Computed values

OH⁻-induced rupture of the Si–Cl bond of SiCl3-Cl in aqueous media, associative attack at 1 molar etchant, with 3 more water molecules included explicitly; r2SCAN-D4/SMD//B3LYP-D4 (remark: this method missed its lab check); Gibbs energy of the reactant complex relative to the separated reactants (25 °C): 31.9 kJ/mol; Gibbs energy of the first transition state relative to the separated reactants (Si-O forms and H transfer, 25 °C): 51.9 kJ/mol; Gibbs energy of the intermediate relative to the separated reactants (adduct, 25 °C): -89.0 kJ/mol; Gibbs energy of the second transition state relative to the separated reactants (Si-Cl breaks, 25 °C): -85.4 kJ/mol; Gibbs energy of the product complex relative to the separated reactants (25 °C): -127.8 kJ/mol
aqueous cleavage of the Zn-O bond of Zn(OH)(H2O)2-OSn(OH)3 (a cluster model of an oxide of In, Ga, Zn or Sn, such as IGZO or ITO) by acid hydrolysis with H3O⁺, with 3 extra water molecules treated explicitly, 1 mol L⁻¹ etchant, via hydrolysis; r2SCAN-D4/SMD//B3LYP-D4 (remark: this method missed its lab check; a structure keeps a stray imaginary mode; includes the metal's uptake of water; the metal may hold too few waters; forms with a further bridge, which can be much lower, were left out); Gibbs energy of the reactant complex relative to the separated reactants (25 °C): -128.7 kJ/mol
HF-mediated Si–N bond scission in the SiCN model cluster Si(CH3)(NH2)2-NHSiH3 in water, associative attack at 1 molar etchant, with 3 more water molecules included explicitly; ωB97M-V/SMD//B3LYP-D4 (remark: this method missed its lab check); Gibbs energy of the reactant complex relative to the separated reactants (25 °C): 0.0 kJ/mol; Gibbs energy of the first transition state relative to the separated reactants (Si-O forms, 25 °C): 23.8 kJ/mol; Gibbs energy of the first intermediate relative to the separated reactants (adduct, 25 °C): -2.3 kJ/mol; Gibbs energy of the second transition state relative to the separated reactants (2 H transfers, 25 °C): 14.5 kJ/mol; Gibbs energy of the second intermediate relative to the separated reactants (adduct, 25 °C): -0.6 kJ/mol; Gibbs energy of the third transition state relative to the separated reactants (2 H transfers, 25 °C): 3.2 kJ/mol
breaking of the Si-O bond in a cluster model of SiO2, Si(OH)3-OSiH3, on reaction with OH⁻ in the aqueous phase, 1 further explicit water, etchant at 1 mol/L, associative path; ωB97M-V/C-PCM//B3LYP-D4 (remark: this method missed its lab check; with so few waters the separated reactants lie too high, so the etchant seems too reactive); Gibbs energy of the reactant complex relative to the separated reactants (25 °C): -41.5 kJ/mol; Gibbs energy of the first transition state relative to the separated reactants (Si-O forms and H transfer, 25 °C): 0.2 kJ/mol; Gibbs energy of the intermediate relative to the separated reactants (adduct, 25 °C): -38.4 kJ/mol; Gibbs energy of the second transition state relative to the separated reactants (Si-O breaks, 25 °C): -16.0 kJ/mol; Gibbs energy of the product complex relative to the separated reactants (25 °C): -48.3 kJ/mol
the aqueous oxidation of the Si-B bond of Si(OH)3-BH3⁻ (a cluster model of boron-doped silicon) by H2O2, 3 further explicit waters, etchant at 1 mol/L, one-step oxidation; PBE0-D3(BJ)/SMD//B3LYP-D4 (remark: this method missed its lab check); Gibbs energy of the reactant complex relative to the separated reactants (25 °C): 11.5 kJ/mol; Gibbs energy of the transition state relative to the separated reactants (Si-O forms, B-O forms, Si-B breaks, O-O breaks and H transfer, 25 °C): 117.9 kJ/mol; Gibbs energy of the product complex relative to the separated reactants (25 °C): -466.8 kJ/mol
aqueous cleavage of the Si-O bond of SiH2(SiH3)-OH (a cluster model of silicon) by HF with H3O⁺, associative mechanism, 3 additional explicit waters, preformed etchant complex at 1 mol/L; PBE0-D3(BJ)/SMD//B3LYP-D4 (remark: this method missed its lab check); Gibbs energy of the reactant complex relative to the separated reactants (25 °C): 23.9 kJ/mol; Gibbs energy of the first transition state relative to the separated reactants (Si-F forms and 2 H transfers, 25 °C): 46.8 kJ/mol; Gibbs energy of the intermediate relative to the separated reactants (adduct, 25 °C): 17.6 kJ/mol; Gibbs energy of the product complex relative to the separated reactants (25 °C): 6.6 kJ/mol
breaking of the Si-C bond in a cluster model of SiCN, Si(NH2)3-CH2SiH3, on reaction with OH⁻ in the aqueous phase, associative attack at 1 molar etchant, with 3 more water molecules included explicitly; LC-ωPBE-D3(BJ)/SMD//B3LYP-D4 (remark: this method missed its lab check); Gibbs energy of the reactant complex relative to the separated reactants (25 °C): 28.6 kJ/mol; Gibbs energy of the first transition state relative to the separated reactants (Si-O forms, 25 °C): 73.4 kJ/mol; Gibbs energy of the intermediate relative to the separated reactants (adduct, 25 °C): 56.4 kJ/mol; Gibbs energy of the second transition state relative to the separated reactants (Si-C breaks and H transfer, 25 °C): 120.1 kJ/mol; Gibbs energy of the product complex relative to the separated reactants (25 °C): -70.1 kJ/mol
HF-mediated Si–Ge bond scission in the SiGe model cluster SiHF2-GeH3 in water, associative attack at 1 molar etchant, with 3 more water molecules included explicitly; PBE0-D3(BJ)/SMD//B3LYP-D4 (remark: this method missed its lab check); Gibbs energy of the reactant complex relative to the separated reactants (25 °C): 30.7 kJ/mol; Gibbs energy of the first intermediate relative to the separated reactants (adduct, 25 °C): 18.9 kJ/mol; Gibbs energy of the second transition state relative to the separated reactants (Si-Ge breaks, 25 °C): 67.0 kJ/mol; Gibbs energy of the second intermediate relative to the separated reactants (with the bond broken and a new group on the center, 25 °C): 51.4 kJ/mol; Gibbs energy of the third transition state relative to the separated reactants (2 H transfers, 25 °C): 58.5 kJ/mol; Gibbs energy of the product complex relative to the separated reactants (25 °C): -66.5 kJ/mol
cleavage of the In–O bond by H2O2 (O–O bond retained) in water for the In(OH)F(H2O)-OIn(OH)2(H2O) cluster model of In2O3, 3 extra explicit H2O, [etchant] = 1 M, incoming ligand coordinates to the metal first; ωB97M-V/C-PCM//B3LYP-D4 (remark: this method missed its lab check; includes the metal's uptake of water; the metal may hold too few waters; forms with a further bridge, which can be much lower, were left out); Gibbs energy of the reactant complex relative to the separated reactants (25 °C): -60.1 kJ/mol; Gibbs energy of the first transition state relative to the separated reactants (In-O forms, 25 °C): -29.1 kJ/mol; Gibbs energy of the first intermediate relative to the separated reactants (with the bond whole and a new group other than water on the metal, 25 °C): -57.7 kJ/mol; Gibbs energy of the second intermediate relative to the separated reactants (with the bond whole and a new group other than water on the metal, 25 °C): -65.0 kJ/mol; Gibbs energy of the third transition state relative to the separated reactants (In-O breaks and H transfer, 25 °C): -13.9 kJ/mol; Gibbs energy of the product complex relative to the separated reactants (25 °C): -37.6 kJ/mol
bond-breaking attack by aqueous HF, with H3PO4 present, on the Si–O bond of the low-k SiOCH model cluster Si(CH3)(OH)2–OSiH3, associative mechanism, 3 additional explicit waters, preformed etchant complex at 1 mol/L; ωB97M-V/C-PCM//B3LYP-D4 (remark: this method missed its lab check); Gibbs energy of the reactant complex relative to the separated reactants (25 °C): 35.6 kJ/mol; Gibbs energy of the first transition state relative to the separated reactants (Si-F forms and H transfer, 25 °C): 84.3 kJ/mol; Gibbs energy of the first intermediate relative to the separated reactants (adduct, 25 °C): 60.1 kJ/mol; Gibbs energy of the second intermediate relative to the separated reactants (adduct, 25 °C): 62.1 kJ/mol; Gibbs energy of the product complex relative to the separated reactants (25 °C): 24.8 kJ/mol
the aqueous cleavage of the Ge-Si bond of GeF3-SiH3 (a cluster model of SiGe) by F⁻, 3 further explicit waters, etchant at 1 mol/L, associative path; PBE0-D3(BJ)/SMD//B3LYP-D4 (remark: this method missed its lab check); Gibbs energy of the reactant complex relative to the separated reactants (25 °C): 42.3 kJ/mol; Gibbs energy of the first intermediate relative to the separated reactants (adduct, 25 °C): -10.5 kJ/mol; Gibbs energy of the second transition state relative to the separated reactants (Ge-O forms, 25 °C): 2.9 kJ/mol; Gibbs energy of the second intermediate relative to the separated reactants (adduct, 25 °C): 1.9 kJ/mol; Gibbs energy of the third transition state relative to the separated reactants (Ge-Si breaks and 2 H transfers, 25 °C): 139.5 kJ/mol; Gibbs energy of the product complex relative to the separated reactants (25 °C): -22.2 kJ/mol
wet-etch reaction in which HCl in water breaks the Si-Si bond of silicon modeled as a Si(OH)3-SiH3 cluster, extra explicit H2O: 3, etchant: 1 mol/L, preassociated, pathway: direct, no adduct; DLPNO-CCSD(T)/CBS//B3LYP-D4 plus ωB97M-V/SMD solvation (remark: this method missed its lab check); Gibbs energy of the reactant complex relative to the separated reactants (25 °C): 12.8 kJ/mol; Gibbs energy of the transition state relative to the separated reactants (Si-Cl forms, Si-Si breaks and 2 H transfers, 25 °C): 129.8 kJ/mol; Gibbs energy of the product complex relative to the separated reactants (25 °C): -74.5 kJ/mol